Computed values

Cd$_3$Te$_4$Zn (space group I$\bar{4}$2m), Te on the Zn site (Te$_\text{Zn}$) by HSE06 -> transition level above valence band (+2/+1) 0.22 eV, transition level below conduction band (+2/+1) 1.49 eV, transition level above valence band (+1/0) 0.46 eV, transition level below conduction band (+1/0) 1.25 eV, transition level above valence band (0/-2) 1.41 eV, transition level below conduction band (0/-2) 0.30 eV
InS$_3$Si (space group C2/m), substitutional As impurity at the S site (As$_\text{S}$), 4i site at (0.43, 0, 0.74), under the growth conditions most favorable for the defect by r2SCAN+rVV10 with HSE06 band edges -> formation energy with Fermi level at valence band top (charge +3) 0.38 eV, formation energy with Fermi level at valence band top (charge +2) 0.76 eV, formation energy with Fermi level at valence band top (charge +1) 0.61 eV, formation energy with Fermi level at valence band top (charge 0) 1.31 eV, formation energy with Fermi level at valence band top (charge -1) 2.18 eV
BaCl$_5$Pt (space group C2/c) by r2SCAN+rVV10 -> nearest neighbours (Pt–Cl) 2.32 Å, nearest neighbours (Ba–Cl) 3.12 Å
perovskite GdO$_3$Ti, (001) face, terminated by 2 O, with O beneath by r2SCAN -> outer atoms move out from slab middle (O) -0.19 Å
Cu3Ag (space group P4/mmm), dilute Ta solute by r2SCAN (remark: it replaces Cu; with a chemical potential of 0.0 eV for the replaced atom) -> heat of solution from its element 1.05 eV
MnO$_4$Ti$_2$ (space group I4$_1$/a) by r2SCAN+U -> volume 12 Å³/atom
Hf$_2$InPt$_2$Sb (space group I$\bar{4}$2d), (112) face, terminated by 2 Hf, with 2 Pt beneath by r2SCAN -> work function 3.5 eV
Ca$_3$Ge$_2$Sr (space group Pmc2$_1$), interstitial Sr (Sr$_\text{i}$) by r2SCAN with HSE06 band edges (remark: further charges may be stable) -> transition level above valence band (+2/+1) 0.79 eV, transition level below conduction band (+2/+1) 0.02 eV, transition level above valence band (+1/0) 0.81 eV, transition level below conduction band (+1/0) 0.01 eV